An ordered monolayer of the carboxylic acid C13H26O2 (R-COOH → RCOO* + H*, R = dodecyl, H* on a surface anion) on bare tetragonal SrTiO3(001), TiO2-ended (4.95 molecules per nm², 3 per cell) was studied in BEEF-vdW on rev-vdW-DF2 geometries (remark: not checked against measurements), where its grafting energy per molecule from the vapour onto the ungrafted surface (favourable when negative) equals -2.15 eV.

Within RPBE, O diffusion along the Σ5 (210)[001] symmetric tilt grain boundary in bcc Mo (remark: the same calculation in r2SCAN missed its lab check; the path in the bulk is nearly flat, and its top is unsure) is found to have an activation energy difference relative to bulk diffusion, along the easiest direction of 0.63 eV.

the product complex of the gas-phase ligand exchange Pt(CH3)2(CO)2 + AlH3 → PtH(CH3)(CO)2 + AlH2(CH3) (singlet) was studied in PW6B95-D3(BJ)//ωB97X-D3(BJ) (remark: not checked against measurements), where its ΔH_298 with respect to the isolated reactants equals -90.6 kJ/mol.

Within PBEsol ΔSCF on r2SCAN geometries, a Cl dopant on a S site adjacent to a P dopant on a S site in molybdenite (molybdenum(IV) sulfide) in P6_3/mmc, hexagonal (2H polytype, at the measured lattice, charge 0, atom: P with 3 Mo at 2.43 Å, part of the defect) (remark: such values missed their lab check, which had only other elements) is found to have a P 2p binding energy minus that of phosphorus substituting for sulfur in charge state -1 of 0.45 eV.